- ilmenite sodium metabismuthate (R-3), temperature: 300, mass of: Na, mass: 112.0: Boltzmann equation in r2SCAN, with Na's mass set to 112 wave-like tunneling fraction of the lattice thermal conductivity at 300 K from the Boltzmann transport equation in r2SCAN with the mass of one element altered 3.91 %, r2SCAN BTE 4ph share of heat-carrying phonon scattering at T = 300 K with mass substitution on one element 14.0 %, phonon mean free path at 50% cumulative lattice thermal conductivity at 300 K (BTE, r2SCAN, one element's mass changed) 33.4 nm, a-axis lattice thermal conductivity κ_lat at 300 K with mass substitution on one element (r2SCAN, phonon BTE) 4.71 W/(m·K), r2SCAN lattice thermal conductivity κ_lat in the b direction at 300 K from the Boltzmann transport equation with one element's mass altered 4.71 W/(m·K), r²SCAN Boltzmann transport lattice thermal conductivity κ_lat along c at 300 K with an artificial mass for one element 2.25 W/(m·K)
- lutetium scandium oxide (P63cm), temperature: 300, mass of: Lu, mass: 88.9: Boltzmann equation in r2SCAN, with Lu's mass set to 88.9 wave-like tunneling fraction of the lattice thermal conductivity at 300 K from the Boltzmann transport equation in r2SCAN with the mass of one element altered 7.88 %, r2SCAN BTE 4ph share of heat-carrying phonon scattering at T = 300 K with mass substitution on one element 4.6 %, phonon mean free path at 50% cumulative lattice thermal conductivity at 300 K (BTE, r2SCAN, one element's mass changed) 54.7 nm, a-axis lattice thermal conductivity κ_lat at 300 K with mass substitution on one element (r2SCAN, phonon BTE) 9.93 W/(m·K), r2SCAN lattice thermal conductivity κ_lat in the b direction at 300 K from the Boltzmann transport equation with one element's mass altered 9.93 W/(m·K), r²SCAN Boltzmann transport lattice thermal conductivity κ_lat along c at 300 K with an artificial mass for one element 8.97 W/(m·K)
- CaTeO4 (Pbcn), temperature: 300, mass of: Ca, mass: 87.6: Boltzmann equation in r2SCAN, with Ca's mass set to 87.6 wave-like tunneling fraction of the lattice thermal conductivity at 300 K from the Boltzmann transport equation in r2SCAN with the mass of one element altered 5.00 %, r2SCAN BTE 4ph share of heat-carrying phonon scattering at T = 300 K with mass substitution on one element 4.0 %, phonon mean free path at 50% cumulative lattice thermal conductivity at 300 K (BTE, r2SCAN, one element's mass changed) 43.4 nm, a-axis lattice thermal conductivity κ_lat at 300 K with mass substitution on one element (r2SCAN, phonon BTE) 4.61 W/(m·K), r2SCAN lattice thermal conductivity κ_lat in the b direction at 300 K from the Boltzmann transport equation with one element's mass altered 3.43 W/(m·K), r²SCAN Boltzmann transport lattice thermal conductivity κ_lat along c at 300 K with an artificial mass for one element 6.96 W/(m·K)
- SrPo (Fm-3m), temperature: 300, mass of: Sr, mass: 20.0: Boltzmann equation in r2SCAN, with Sr's mass set to 20 wave-like tunneling fraction of the lattice thermal conductivity at 300 K from the Boltzmann transport equation in r2SCAN with the mass of one element altered 0.84 %, r2SCAN BTE 4ph share of heat-carrying phonon scattering at T = 300 K with mass substitution on one element 17.5 %, phonon mean free path at 50% cumulative lattice thermal conductivity at 300 K (BTE, r2SCAN, one element's mass changed) 93.5 nm, a-axis lattice thermal conductivity κ_lat at 300 K with mass substitution on one element (r2SCAN, phonon BTE) 8.24 W/(m·K), r2SCAN lattice thermal conductivity κ_lat in the b direction at 300 K from the Boltzmann transport equation with one element's mass altered 8.24 W/(m·K), r²SCAN Boltzmann transport lattice thermal conductivity κ_lat along c at 300 K with an artificial mass for one element 8.24 W/(m·K)
- CaLiAs (Pnma), temperature: 300, mass of: Li, mass: 23.0: Boltzmann equation in r2SCAN+rVV10, with Li's mass set to 23 wave-like tunneling fraction of the lattice thermal conductivity at 300 K from the Boltzmann transport equation in r2SCAN with the mass of one element altered 6.48 %, r2SCAN BTE 4ph share of heat-carrying phonon scattering at T = 300 K with mass substitution on one element 9.9 %, phonon mean free path at 50% cumulative lattice thermal conductivity at 300 K (BTE, r2SCAN, one element's mass changed) 12.3 nm, a-axis lattice thermal conductivity κ_lat at 300 K with mass substitution on one element (r2SCAN, phonon BTE) 3.64 W/(m·K), r2SCAN lattice thermal conductivity κ_lat in the b direction at 300 K from the Boltzmann transport equation with one element's mass altered 4.86 W/(m·K), r²SCAN Boltzmann transport lattice thermal conductivity κ_lat along c at 300 K with an artificial mass for one element 3.48 W/(m·K)
- Zn2CdCaO4 (I-42m), temperature: 300, mass of: Ca, mass: 24.3: Boltzmann equation in r2SCAN, with Ca's mass set to 24.3 wave-like tunneling fraction of the lattice thermal conductivity at 300 K from the Boltzmann transport equation in r2SCAN with the mass of one element altered 2.00 %, r2SCAN BTE 4ph share of heat-carrying phonon scattering at T = 300 K with mass substitution on one element 8.0 %, phonon mean free path at 50% cumulative lattice thermal conductivity at 300 K (BTE, r2SCAN, one element's mass changed) 41.9 nm, a-axis lattice thermal conductivity κ_lat at 300 K with mass substitution on one element (r2SCAN, phonon BTE) 10.78 W/(m·K), r2SCAN lattice thermal conductivity κ_lat in the b direction at 300 K from the Boltzmann transport equation with one element's mass altered 10.78 W/(m·K), r²SCAN Boltzmann transport lattice thermal conductivity κ_lat along c at 300 K with an artificial mass for one element 6.72 W/(m·K)
- Cd6SnO8 (Fm-3m), temperature: 300, mass of: Sn, mass: 72.6: Boltzmann equation in r2SCAN, with Sn's mass set to 72.6 wave-like tunneling fraction of the lattice thermal conductivity at 300 K from the Boltzmann transport equation in r2SCAN with the mass of one element altered 10.38 %, r2SCAN BTE 4ph share of heat-carrying phonon scattering at T = 300 K with mass substitution on one element 10.6 %, phonon mean free path at 50% cumulative lattice thermal conductivity at 300 K (BTE, r2SCAN, one element's mass changed) 56.9 nm, a-axis lattice thermal conductivity κ_lat at 300 K with mass substitution on one element (r2SCAN, phonon BTE) 4.29 W/(m·K), r2SCAN lattice thermal conductivity κ_lat in the b direction at 300 K from the Boltzmann transport equation with one element's mass altered 4.29 W/(m·K), r²SCAN Boltzmann transport lattice thermal conductivity κ_lat along c at 300 K with an artificial mass for one element 4.29 W/(m·K)
- CuCeCsS3 (Cmcm), temperature: 300, mass of: S, mass: 79.0: Boltzmann equation in r2SCAN+rVV10, with S's mass set to 79 wave-like tunneling fraction of the lattice thermal conductivity at 300 K from the Boltzmann transport equation in r2SCAN with the mass of one element altered 4.84 %, r2SCAN BTE 4ph share of heat-carrying phonon scattering at T = 300 K with mass substitution on one element 13.1 %, phonon mean free path at 50% cumulative lattice thermal conductivity at 300 K (BTE, r2SCAN, one element's mass changed) 14.6 nm, a-axis lattice thermal conductivity κ_lat at 300 K with mass substitution on one element (r2SCAN, phonon BTE) 2.84 W/(m·K), r2SCAN lattice thermal conductivity κ_lat in the b direction at 300 K from the Boltzmann transport equation with one element's mass altered 0.85 W/(m·K), r²SCAN Boltzmann transport lattice thermal conductivity κ_lat along c at 300 K with an artificial mass for one element 1.99 W/(m·K)
- Ga4HgAs4Se (R3m), temperature: 300, mass of: Hg, mass: 69.7: Boltzmann equation in r2SCAN, with Hg's mass set to 69.7 wave-like tunneling fraction of the lattice thermal conductivity at 300 K from the Boltzmann transport equation in r2SCAN with the mass of one element altered 4.32 %, r2SCAN BTE 4ph share of heat-carrying phonon scattering at T = 300 K with mass substitution on one element 20.1 %, phonon mean free path at 50% cumulative lattice thermal conductivity at 300 K (BTE, r2SCAN, one element's mass changed) 21.2 nm, a-axis lattice thermal conductivity κ_lat at 300 K with mass substitution on one element (r2SCAN, phonon BTE) 5.87 W/(m·K), r2SCAN lattice thermal conductivity κ_lat in the b direction at 300 K from the Boltzmann transport equation with one element's mass altered 5.87 W/(m·K), r²SCAN Boltzmann transport lattice thermal conductivity κ_lat along c at 300 K with an artificial mass for one element 2.15 W/(m·K)
- SnGaCuS4 (I-4), temperature: 300, mass of: Sn, mass: 70.0: Boltzmann equation in r2SCAN, with Sn's mass set to 70 wave-like tunneling fraction of the lattice thermal conductivity at 300 K from the Boltzmann transport equation in r2SCAN with the mass of one element altered 0.78 %, r2SCAN BTE 4ph share of heat-carrying phonon scattering at T = 300 K with mass substitution on one element 16.3 %, phonon mean free path at 50% cumulative lattice thermal conductivity at 300 K (BTE, r2SCAN, one element's mass changed) 143.4 nm, a-axis lattice thermal conductivity κ_lat at 300 K with mass substitution on one element (r2SCAN, phonon BTE) 8.65 W/(m·K), r2SCAN lattice thermal conductivity κ_lat in the b direction at 300 K from the Boltzmann transport equation with one element's mass altered 8.65 W/(m·K), r²SCAN Boltzmann transport lattice thermal conductivity κ_lat along c at 300 K with an artificial mass for one element 11.58 W/(m·K)
- chalcopyrite ZnGeP2 (I-42d), temperature: 300, mass of: P, mass: 74.9: Boltzmann equation in r2SCAN, with P's mass set to 74.9 wave-like tunneling fraction of the lattice thermal conductivity at 300 K from the Boltzmann transport equation in r2SCAN with the mass of one element altered 0.97 %, r2SCAN BTE 4ph share of heat-carrying phonon scattering at T = 300 K with mass substitution on one element 6.8 %, phonon mean free path at 50% cumulative lattice thermal conductivity at 300 K (BTE, r2SCAN, one element's mass changed) 195.3 nm, a-axis lattice thermal conductivity κ_lat at 300 K with mass substitution on one element (r2SCAN, phonon BTE) 28.41 W/(m·K), r2SCAN lattice thermal conductivity κ_lat in the b direction at 300 K from the Boltzmann transport equation with one element's mass altered 28.41 W/(m·K), r²SCAN Boltzmann transport lattice thermal conductivity κ_lat along c at 300 K with an artificial mass for one element 28.35 W/(m·K)
- ZnCdMg2S4 (I-42m), temperature: 300, mass of: Cd, mass: 200.6: Boltzmann equation in r2SCAN, with Cd's mass set to 200.6 wave-like tunneling fraction of the lattice thermal conductivity at 300 K from the Boltzmann transport equation in r2SCAN with the mass of one element altered 1.00 %, r2SCAN BTE 4ph share of heat-carrying phonon scattering at T = 300 K with mass substitution on one element 12.0 %, phonon mean free path at 50% cumulative lattice thermal conductivity at 300 K (BTE, r2SCAN, one element's mass changed) 246.2 nm, a-axis lattice thermal conductivity κ_lat at 300 K with mass substitution on one element (r2SCAN, phonon BTE) 9.91 W/(m·K), r2SCAN lattice thermal conductivity κ_lat in the b direction at 300 K from the Boltzmann transport equation with one element's mass altered 9.91 W/(m·K), r²SCAN Boltzmann transport lattice thermal conductivity κ_lat along c at 300 K with an artificial mass for one element 7.76 W/(m·K)
- Zn2Cd2TeSe3 (C2), temperature: 300, mass of: Cd, mass: 65.4: Boltzmann equation in r2SCAN, with Cd's mass set to 65.4 wave-like tunneling fraction of the lattice thermal conductivity at 300 K from the Boltzmann transport equation in r2SCAN with the mass of one element altered 1.82 %, r2SCAN BTE 4ph share of heat-carrying phonon scattering at T = 300 K with mass substitution on one element 17.5 %, phonon mean free path at 50% cumulative lattice thermal conductivity at 300 K (BTE, r2SCAN, one element's mass changed) 98.8 nm, a-axis lattice thermal conductivity κ_lat at 300 K with mass substitution on one element (r2SCAN, phonon BTE) 6.68 W/(m·K), r2SCAN lattice thermal conductivity κ_lat in the b direction at 300 K from the Boltzmann transport equation with one element's mass altered 6.73 W/(m·K), r²SCAN Boltzmann transport lattice thermal conductivity κ_lat along c at 300 K with an artificial mass for one element 6.81 W/(m·K)
- Sn2ZnCdAs4 (I-4), temperature: 300, mass of: Cd, mass: 200.6: Boltzmann equation in r2SCAN+rVV10, with Cd's mass set to 200.6 wave-like tunneling fraction of the lattice thermal conductivity at 300 K from the Boltzmann transport equation in r2SCAN with the mass of one element altered 0.89 %, r2SCAN BTE 4ph share of heat-carrying phonon scattering at T = 300 K with mass substitution on one element 15.1 %, phonon mean free path at 50% cumulative lattice thermal conductivity at 300 K (BTE, r2SCAN, one element's mass changed) 261.6 nm, a-axis lattice thermal conductivity κ_lat at 300 K with mass substitution on one element (r2SCAN, phonon BTE) 7.84 W/(m·K), r2SCAN lattice thermal conductivity κ_lat in the b direction at 300 K from the Boltzmann transport equation with one element's mass altered 7.84 W/(m·K), r²SCAN Boltzmann transport lattice thermal conductivity κ_lat along c at 300 K with an artificial mass for one element 7.44 W/(m·K)
- InSiS3 (P-31m), temperature: 300, mass of: In, mass: 28.0: Boltzmann equation in r2SCAN+rVV10, with In's mass set to 28 wave-like tunneling fraction of the lattice thermal conductivity at 300 K from the Boltzmann transport equation in r2SCAN with the mass of one element altered 3.09 %, r2SCAN BTE 4ph share of heat-carrying phonon scattering at T = 300 K with mass substitution on one element 5.1 %, phonon mean free path at 50% cumulative lattice thermal conductivity at 300 K (BTE, r2SCAN, one element's mass changed) 56.1 nm, a-axis lattice thermal conductivity κ_lat at 300 K with mass substitution on one element (r2SCAN, phonon BTE) 12.83 W/(m·K), r2SCAN lattice thermal conductivity κ_lat in the b direction at 300 K from the Boltzmann transport equation with one element's mass altered 12.83 W/(m·K), r²SCAN Boltzmann transport lattice thermal conductivity κ_lat along c at 300 K with an artificial mass for one element 2.32 W/(m·K)
- Aurivillius-phase calcium bismuth tantalate (Cmc21), temperature: 300, mass of: Ca, mass: 87.6: Boltzmann equation in r2SCAN, with Ca's mass set to 87.6 wave-like tunneling fraction of the lattice thermal conductivity at 300 K from the Boltzmann transport equation in r2SCAN with the mass of one element altered 41.00 %, r2SCAN BTE 4ph share of heat-carrying phonon scattering at T = 300 K with mass substitution on one element 16.0 %, phonon mean free path at 50% cumulative lattice thermal conductivity at 300 K (BTE, r2SCAN, one element's mass changed) 1.9 nm, a-axis lattice thermal conductivity κ_lat at 300 K with mass substitution on one element (r2SCAN, phonon BTE) 0.82 W/(m·K), r2SCAN lattice thermal conductivity κ_lat in the b direction at 300 K from the Boltzmann transport equation with one element's mass altered 1.79 W/(m·K), r²SCAN Boltzmann transport lattice thermal conductivity κ_lat along c at 300 K with an artificial mass for one element 1.88 W/(m·K)